Task: estimate the LAK on r2SCAN geometries result for an O atom (bonded to 2 In and 2 Zn; 3.14 Å from the defect) at an O vacancy holding one H (charge +1; as H on metal; the missing O was bonded to 1 In, 1 Ga and 2 Zn; nearest metals Zn at 2.0 Å, Zn at 2.0 Å, In at 2.5 Å, Ga at 2.9 Å and Ga at 3.2 Å) in amorphous In-Ga-Zn-O (In:Ga:Zn = 3:1:2) (remark: such values missed their lab check; a learned potential made the glass).
Answer: NQCC C_Q for ¹⁷O -1.77 MHz

Task: estimate the ωB97M-V//ωB97X-D3(BJ) result for the vapor-phase conversion of BBr3 and BH3 into BHBr2 and BH2Br by exchange of ligands (remark: not checked against measurements).
Answer: enthalpy of reaction at 298 K -26.4 kJ mol⁻¹, ΔG_rxn (100 °C, 1 bar) -35.6 kJ mol⁻¹, ΔG_rxn (200 °C, 1 bar) -38.0 kJ mol⁻¹, ΔG_rxn (300 °C, 1 bar) -40.3 kJ mol⁻¹ and ΔG_rxn (400 °C, 1 bar) -42.5 kJ mol⁻¹

Task: estimate the LAK on r2SCAN geometries result for an O atom (neighbours Ga at 1.94 Å (which has 4 O), Zn at 1.94 Å (4 O), Zn at 2.03 Å (4 O); 2.32 Å from the defect) at interstitial H (charge 0; as H on metal; nearest metals Zn at 1.8 Å, Zn at 1.8 Å, Ga at 2.5 Å, Zn at 2.9 Å and Zn at 3.0 Å) in amorphous In-Ga-Zn-O (In:Ga:Zn = 1:1:2) (remark: a learned potential made the glass; the structure isn't a minimum in HSE06; this form is never the stable one in HSE06).
Answer: spin-up minus spin-down s-electron count in the atomic PAW sphere 0.005 electrons and np↑ − np↓ within the atomic PAW sphere 0.142 electrons

Q: What does RPBE-D3//r2SCAN+rVV10 give for AlCl3 on the wurtzite ZnO (10-10) surface, bare (0.75 intact molecules per nm²) (remark: not checked against measurements; counts from the monomer, though the vapour can be largely dimers)?
A: The adsorption energy, negative when adsorption is favourable is -3.39 eV.

Task: estimate the HSE06 result for the tin–hydrogen complex (Sn_Hf–H_i) in m-HfO2 (charge 0, spin 1/2, about C1 symmetry, nucleus: O with 2 Hf at 2.02 to 2.10 Å and 1 Sn at 2.05 Å, 2.05 Å from the atom with the most spin) (remark: this charge is never the stable one).
Answer: Np↑ − Np↓ in the atom's PAW sphere 0.052 electrons

Q: What does LDA give for TiO2:Al (rutile, 2 Al_Ti + 1 V_O in 16 f.u.) (one SQS supercell relaxed to zero stress, Cm symmetry, parent rutile axes, a ≤ b) (remark: the same calculation in PBEsol on the r2SCAN+rVV10 structure missed its lab check)?
A: The ion-clamped dielectric constant in the a direction is 6.41, the high-frequency relative permittivity ε∞ in the b direction is 6.41 and the optical dielectric constant along the c axis is 7.54.

Task: estimate the RPBE//r2SCAN+rVV10 result for the reaction O-AlEt2* + H2O → O-AlEt(OH)* + C2H6 (co-reactant's ligand exchange; following O-H* + AlEt3 → O-AlEt2* + C2H6; the grafted Al is bonded to one O and one OH of the surface) on amorphous InGaZnO4 with 6.9 OH per nm² (1.16 nm² cell) (remark: r2SCAN+rVV10 missed its lab check on barriers; one patch of a glass that a learned potential made; the reference surface relaxed to a lower form).
Answer: energy barrier measured from the adsorbed state 0.85 eV, ΔE‡ measured from the infinitely separated reactants 0.70 eV and activation energy of the reverse reaction starting from the adsorbed products 1.15 eV

Q: What does HISS give for V_O defect in the interface region of a-Al2O3 on a-InGa3Zn2O8 (5.2 Å deep in a-Al2O3, measured from interface 1) (remark: one site in one model; one charge is only metastable; a lower structure may be missing; the same calculation in HSE06 missed its lab check)?
A: The thermodynamic charge-state transition energy (+2/+1) measured from the valence band top of amorphous InGa3Zn2O8 is 4.31 eV and the thermodynamic charge-state transition energy (+2/0) measured from the valence band top of amorphous InGa3Zn2O8 is 4.32 eV.